Task: estimate the r²SCAN+U+rVV10 result for PaTiI6 (P-31m).
Answer: energy above hull 0.0 meV/atom, density 5.22 g/cm³ and formation energy with spin-orbit coupling -1.082 eV/atom